DFT results

## a-In–Ga–Zn–O with cation ratio In:Ga:Zn = 1:1:2, O atom (bonded to 2 Ga and 1 Zn; 2.85 Å from the defect) at an O vacancy holding one H (charge -1; as H on metal; the missing O was bonded to 2 Ga and 1 Zn; nearest metals Ga at 1.5 Å, Ga at 1.7 Å, Zn at 2.1 Å, Zn at 3.2 Å and Zn at 3.4 Å)
DFT (r2SCAN) results
remark: not checked against measurements; a learned potential made the glass; metals trap two of the electrons, and in HSE06 such forms are almost never as stable as charge +1; without the cell's charged background, about 0.2 eV higher per unit of positive charge; with the core hole its sign may differ
initial-state O 1s binding-energy shift (relative to its element's mean in the defect-free film): 0.22 eV
initial-state O 1s binding-energy shift (relative to the same atom without the defect): -0.10 eV

## a-In–Ga–Zn–O with cation ratio In:Ga:Zn = 10:1:1, O atom (bonded to 3 In and 1 Ga; 3.77 Å from the defect) at interstitial H (charge +1; as a hydroxyl; nearest metals Zn at 2.5 Å, In at 2.7 Å, In at 2.8 Å, In at 2.8 Å and In at 3.4 Å)
DFT (r2SCAN) results
remark: not checked against measurements; a learned potential made the glass; without the cell's charged background, about 0.2 eV higher per unit of positive charge; with the core hole its sign may differ
initial-state O 1s binding-energy shift (relative to its element's mean in the defect-free film): 0.11 eV
initial-state O 1s binding-energy shift (relative to the same atom without the defect): 0.06 eV

## low-density amorphous InGaZnO₄ (5.24 g/cm³), O atom (bonded to 2 Ga and 1 Zn; 3.86 Å from the defect) at an O vacancy (charge 0; the missing O was bonded to 2 Ga and 1 Zn; nearest metals Ga at 1.3 Å, Ga at 1.5 Å, Zn at 3.1 Å, Ga at 3.9 Å and In at 3.9 Å)
DFT (r2SCAN) results
remark: not checked against measurements; a learned potential made the glass; with the core hole its sign may differ
initial-state O 1s binding-energy shift (relative to its element's mean in the defect-free film): 0.17 eV
initial-state O 1s binding-energy shift (relative to the same atom without the defect): 0.01 eV

## amorphous GaZnO_x (Ga/Zn = 2/1), O atom (bonded to 3 Ga; 3.69 Å from the defect) (the lower in shift of 2 such) at interstitial H (charge +1; as a hydroxyl; nearest metals Zn at 2.3 Å, Ga at 2.4 Å, Zn at 2.5 Å, Ga at 2.7 Å and Ga at 3.2 Å)
DFT (r2SCAN) results
remark: not checked against measurements; a learned potential made the glass; includes a lasting rearrangement of the glass; without the cell's charged background, about 0.2 eV higher per unit of positive charge; with the core hole its sign may differ
initial-state O 1s binding-energy shift (relative to its element's mean in the defect-free film): 0.09 eV
initial-state O 1s binding-energy shift (relative to the same atom without the defect): 0.10 eV

## amorphous In-Zn oxide (In:Zn = 5:1), O atom (bonded to 4 In; 3.08 Å from the defect) at an O vacancy holding two H (charge 0; as two H on metals; the missing O was bonded to 2 In and 1 Zn; nearest metals Zn at 2.0 Å, In at 2.2 Å, In at 2.5 Å, Zn at 2.7 Å and In at 3.5 Å)
DFT (r2SCAN) results
remark: not checked against measurements; a learned potential made the glass; includes a lasting rearrangement of the glass; with the core hole its sign may differ
initial-state O 1s binding-energy shift (relative to its element's mean in the defect-free film): 0.03 eV
initial-state O 1s binding-energy shift (relative to the same atom without the defect): 0.21 eV

## amorphous In-Ga-Zn oxide (In:Ga:Zn = 1:3:6), O atom (bonded to 1 Ga and 3 Zn; 3.18 Å from the defect) at an O vacancy holding one H (charge -1; as H on metal; the missing O was bonded to 1 Ga and 3 Zn; nearest metals Zn at 1.9 Å, Zn at 2.0 Å, Ga at 2.1 Å, Zn at 2.7 Å and Ga at 2.8 Å)
DFT (r2SCAN) results
remark: not checked against measurements; a learned potential made the glass; metals trap two of the electrons, and in HSE06 such forms are almost never as stable as charge +1; without the cell's charged background, about 0.2 eV higher per unit of positive charge; with the core hole its sign may differ
initial-state O 1s binding-energy shift (relative to its element's mean in the defect-free film): -0.04 eV
initial-state O 1s binding-energy shift (relative to the same atom without the defect): -0.10 eV

## amorphous InZnO_x (In/Zn = 1/3), O atom (bonded to 2 In and 1 Zn; 3.46 Å from the defect) at interstitial H (charge -1; as a hydroxyl; nearest metals In at 2.5 Å, Zn at 2.5 Å, Zn at 2.6 Å, Zn at 2.6 Å and Zn at 2.7 Å)
DFT (r2SCAN) results
remark: not checked against measurements; a learned potential made the glass; it may ionize in a larger cell; metals trap two of the electrons, and in HSE06 such forms are almost never as stable as charge +1; includes a lasting rearrangement of the glass; without the cell's charged background, about 0.2 eV higher per unit of positive charge; with the core hole its sign may differ
initial-state O 1s binding-energy shift (relative to its element's mean in the defect-free film): -0.43 eV
initial-state O 1s binding-energy shift (relative to the same atom without the defect): -0.16 eV

## a-In–Ga–Zn–O with cation ratio In:Ga:Zn = 3:1:1, O atom (bonded to 3 In and 1 Zn; 3.36 Å from the defect) at an O vacancy holding one H (charge -1; as H on metal; the missing O was bonded to 2 In and 2 Zn; nearest metals Zn at 1.9 Å, In at 2.2 Å, In at 2.3 Å, Zn at 2.3 Å and Zn at 3.0 Å)
DFT (r2SCAN) results
remark: not checked against measurements; a learned potential made the glass; it may ionize in a larger cell; metals trap two of the electrons, and in HSE06 such forms are almost never as stable as charge +1; without the cell's charged background, about 0.2 eV higher per unit of positive charge; with the core hole its sign may differ
initial-state O 1s binding-energy shift (relative to its element's mean in the defect-free film): 0.13 eV
initial-state O 1s binding-energy shift (relative to the same atom without the defect): 0.23 eV

## amorphous InGaO_x (In/Ga = 1/2), O atom (bonded to 1 In and 2 Ga; 3.88 Å from the defect) at interstitial H (charge +1; as a hydroxyl; nearest metals Ga at 2.4 Å, In at 2.8 Å, Ga at 2.8 Å, In at 3.0 Å and Ga at 3.1 Å)
DFT (r2SCAN) results
remark: not checked against measurements; a learned potential made the glass; without the cell's charged background, about 0.2 eV higher per unit of positive charge; with the core hole its sign may differ
initial-state O 1s binding-energy shift (relative to its element's mean in the defect-free film): 0.21 eV
initial-state O 1s binding-energy shift (relative to the same atom without the defect): 0.08 eV

## amorphous In-Ga-Zn oxide (In:Ga:Zn = 1:4:1), O atom (bonded to 1 In and 2 Ga; 3.85 Å from the defect) at interstitial H (charge -1; as a hydroxyl; nearest metals Zn at 2.3 Å, Ga at 2.3 Å, In at 2.5 Å, Ga at 2.8 Å and Ga at 3.0 Å)
DFT (r2SCAN) results
remark: not checked against measurements; a learned potential made the glass; metals trap two of the electrons, and in HSE06 such forms are almost never as stable as charge +1; without the cell's charged background, about 0.2 eV higher per unit of positive charge; with the core hole its sign may differ
initial-state O 1s binding-energy shift (relative to its element's mean in the defect-free film): 0.01 eV
initial-state O 1s binding-energy shift (relative to the same atom without the defect): -0.02 eV

## glassy In₂O₃, O atom (bonded to 5 In; 2.48 Å from the defect) at an O vacancy holding two H (charge +2; as one H on metal and a hydroxyl; the missing O was bonded to 3 In; nearest metals In at 2.2 Å, In at 2.3 Å, In at 2.4 Å, In at 3.2 Å and In at 3.2 Å)
DFT (r2SCAN) results
remark: not checked against measurements; a learned potential made the glass; without the cell's charged background, about 0.2 eV higher per unit of positive charge; with the core hole its sign may differ
initial-state O 1s binding-energy shift (relative to its element's mean in the defect-free film): 0.45 eV
initial-state O 1s binding-energy shift (relative to the same atom without the defect): 0.53 eV

## amorphous GaZnO_x (Ga/Zn = 5/1), O atom (bonded to 3 Ga; 2.93 Å from the defect) at an O vacancy with one H 2.1 Å away (charge -1; as H on metal; the missing O was bonded to 3 Ga; the metals nearest to the vacant site are Ga at 1.5 Å, Ga at 1.6 Å, Ga at 2.1 Å, Ga at 3.2 Å and Zn at 3.3 Å)
DFT (r2SCAN) results
remark: not checked against measurements; a learned potential made the glass; metals trap two of the electrons; without the cell's charged background, about 0.2 eV higher per unit of positive charge; with the core hole its sign may differ
initial-state O 1s binding-energy shift (relative to its element's mean in the defect-free film): 0.06 eV
initial-state O 1s binding-energy shift (relative to the same atom without the defect): -0.28 eV

## amorphous InGaO_x (In/Ga = 1/1), O atom (bonded to 2 In and 1 Ga; 3.58 Å from the defect) at an O vacancy (charge +2; the missing O was bonded to 2 In and 1 Ga; nearest metals In at 2.1 Å, In at 2.7 Å, Ga at 3.0 Å, Ga at 3.0 Å and Ga at 3.2 Å)
DFT (r2SCAN) results
remark: not checked against measurements; a learned potential made the glass; includes a lasting rearrangement of the glass; without the cell's charged background, about 0.2 eV higher per unit of positive charge; with the core hole its sign may differ
initial-state O 1s binding-energy shift (relative to its element's mean in the defect-free film): -0.96 eV
initial-state O 1s binding-energy shift (relative to the same atom without the defect): -0.31 eV

## a-In–Ga–Zn–O with cation ratio In:Ga:Zn = 5:1:6, O atom (neighbours Zn at 2.00 Å (which has 4 O), Zn at 2.06 Å (5 O), Zn at 2.06 Å (4 O), In at 2.14 Å (5 O); 3.92 Å from the defect) at an O vacancy holding one H (charge +1; as H on metal; the missing O was bonded to 1 In and 2 Zn; nearest metals Zn at 1.9 Å, Zn at 2.0 Å, In at 2.3 Å, Zn at 2.8 Å and Zn at 3.1 Å)
DFT (r2SCAN) results
remark: not checked against measurements; a learned potential made the glass; includes a lasting rearrangement of the glass; without the cell's charged background, about 0.2 eV higher per unit of positive charge; with the core hole its sign may differ
initial-state O 1s binding-energy shift (relative to its element's mean in the defect-free film): -0.42 eV
initial-state O 1s binding-energy shift (relative to the same atom without the defect): -0.33 eV

## a-In–Ga–Zn–O with cation ratio In:Ga:Zn = 2:3:1, O atom (bonded to 1 In and 2 Ga; 3.29 Å from the defect) at an O vacancy holding one H (charge +1; as H on metal; the missing O was bonded to 2 In and 2 Ga; nearest metals In at 2.1 Å, Ga at 2.2 Å, Ga at 2.4 Å, In at 2.5 Å and Zn at 2.9 Å)
DFT (r2SCAN) results
remark: not checked against measurements; a learned potential made the glass; without the cell's charged background, about 0.2 eV higher per unit of positive charge; with the core hole its sign may differ
initial-state O 1s binding-energy shift (relative to its element's mean in the defect-free film): 0.15 eV
initial-state O 1s binding-energy shift (relative to the same atom without the defect): 0.13 eV

## amorphous InGaO_x (In/Ga = 1/5), O atom (bonded to 1 In and 2 Ga; 3.82 Å from the defect) at an O vacancy holding two H (charge +2; as one H on metal and a hydroxyl; the missing O was bonded to 1 In and 2 Ga; nearest metals Ga at 1.8 Å, Ga at 1.9 Å, In at 2.5 Å, Ga at 3.2 Å and Ga at 3.6 Å)
DFT (r2SCAN) results
remark: not checked against measurements; a learned potential made the glass; without the cell's charged background, about 0.2 eV higher per unit of positive charge; with the core hole its sign may differ
initial-state O 1s binding-energy shift (relative to its element's mean in the defect-free film): -0.34 eV
initial-state O 1s binding-energy shift (relative to the same atom without the defect): 0.12 eV

## a-In–Ga–Zn–O with cation ratio In:Ga:Zn = 1:2:1, O atom (bonded to 2 Ga and 1 Zn; 2.85 Å from the defect) at interstitial H (charge -1; as H on metal; nearest metals Ga at 1.5 Å, Zn at 2.3 Å, Ga at 3.1 Å, Ga at 3.2 Å and Ga at 3.2 Å)
DFT (r2SCAN) results
remark: not checked against measurements; a learned potential made the glass; usually not the lowest form at this charge; without the cell's charged background, about 0.2 eV higher per unit of positive charge; with the core hole its sign may differ
initial-state O 1s binding-energy shift (relative to its element's mean in the defect-free film): -0.14 eV
initial-state O 1s binding-energy shift (relative to the same atom without the defect): 0.20 eV

## amorphous GaZnO_x (Ga/Zn = 1/5), O atom (bonded to 1 Ga and 3 Zn; 3.36 Å from the defect) at interstitial H (charge +1; as a hydroxyl; nearest metals Zn at 2.5 Å, Ga at 2.5 Å, Zn at 2.5 Å, Zn at 2.6 Å and Zn at 2.7 Å)
DFT (r2SCAN) results
remark: not checked against measurements; a learned potential made the glass; without the cell's charged background, about 0.2 eV higher per unit of positive charge; with the core hole its sign may differ
initial-state O 1s binding-energy shift (relative to its element's mean in the defect-free film): 0.27 eV
initial-state O 1s binding-energy shift (relative to the same atom without the defect): 0.05 eV

## amorphous InZnO_x (In/Zn = 2/1), O atom (bonded to 3 In and 1 Zn; 3.21 Å from the defect) at an O vacancy holding two H (charge 0; as two H on metals; the missing O was bonded to 4 In; nearest metals In at 2.1 Å, In at 2.3 Å, In at 2.4 Å, In at 2.8 Å and Zn at 3.7 Å)
DFT (r2SCAN) results
remark: not checked against measurements; a learned potential made the glass; with the core hole its sign may differ
initial-state O 1s binding-energy shift (relative to its element's mean in the defect-free film): -0.21 eV
initial-state O 1s binding-energy shift (relative to the same atom without the defect): -0.04 eV

## a-In–Ga–Zn–O with cation ratio In:Ga:Zn = 2:1:3, O atom (bonded to 2 In and 1 Zn; 3.99 Å from the defect) at an O vacancy (charge 0; the missing O was bonded to 3 In; nearest metals In at 1.9 Å, In at 2.0 Å, In at 2.6 Å, Ga at 2.7 Å and Ga at 3.2 Å)
DFT (r2SCAN) results
remark: not checked against measurements; a learned potential made the glass; with the core hole its sign may differ
initial-state O 1s binding-energy shift (relative to its element's mean in the defect-free film): 0.11 eV
initial-state O 1s binding-energy shift (relative to the same atom without the defect): -0.14 eV

## amorphous In-Ga-Zn oxide (In:Ga:Zn = 5:1:3), O atom (bonded to 1 In, 1 Ga and 1 Zn; 1.79 Å from the defect) at interstitial H (charge +1; as a hydroxyl; nearest metals Ga at 2.5 Å, In at 2.6 Å, In at 2.6 Å, In at 2.9 Å and In at 3.1 Å)
DFT (r2SCAN) results
remark: not checked against measurements; a learned potential made the glass; without the cell's charged background, about 0.2 eV higher per unit of positive charge; with the core hole its sign may differ
initial-state O 1s binding-energy shift (relative to its element's mean in the defect-free film): -0.09 eV
initial-state O 1s binding-energy shift (relative to the same atom without the defect): 0.40 eV

## amorphous In-Ga-Zn oxide (In:Ga:Zn = 3:2:1), O atom (bonded to 2 In and 1 Ga; 2.62 Å from the defect) at interstitial H (charge -1; as a hydroxyl; nearest metals Ga at 2.3 Å, In at 2.5 Å, Ga at 2.5 Å, In at 2.6 Å and In at 2.9 Å)
DFT (r2SCAN) results
remark: not checked against measurements; a learned potential made the glass; metals trap two of the electrons, and in HSE06 such forms are almost never as stable as charge +1; includes a lasting rearrangement of the glass; without the cell's charged background, about 0.2 eV higher per unit of positive charge; with the core hole its sign may differ
initial-state O 1s binding-energy shift (relative to its element's mean in the defect-free film): -0.11 eV
initial-state O 1s binding-energy shift (relative to the same atom without the defect): -0.09 eV

## amorphous GaZnO_x (Ga/Zn = 1/2), O atom (bonded to 1 Ga and 3 Zn; 2.60 Å from the defect) at interstitial H (charge -1; as H on metal; nearest metals Zn at 1.6 Å, Zn at 1.7 Å, Zn at 2.0 Å, Zn at 2.7 Å and Zn at 3.4 Å)
DFT (r2SCAN) results
remark: not checked against measurements; a learned potential made the glass; usually not the lowest form at this charge; without the cell's charged background, about 0.2 eV higher per unit of positive charge; with the core hole its sign may differ
initial-state O 1s binding-energy shift (relative to its element's mean in the defect-free film): 0.14 eV
initial-state O 1s binding-energy shift (relative to the same atom without the defect): -0.55 eV

## amorphous InGaO_x (In/Ga = 2/1), O atom (bonded to 1 In and 2 Ga; 2.58 Å from the defect) at an O vacancy holding one H (charge +1; as H on metal; the missing O was bonded to 2 In and 2 Ga; nearest metals In at 1.9 Å, Ga at 2.0 Å, In at 2.1 Å, Ga at 2.9 Å and Ga at 3.6 Å)
DFT (r2SCAN) results
remark: not checked against measurements; a learned potential made the glass; includes a lasting rearrangement of the glass; without the cell's charged background, about 0.2 eV higher per unit of positive charge; with the core hole its sign may differ
initial-state O 1s binding-energy shift (relative to its element's mean in the defect-free film): -0.07 eV
initial-state O 1s binding-energy shift (relative to the same atom without the defect): -0.23 eV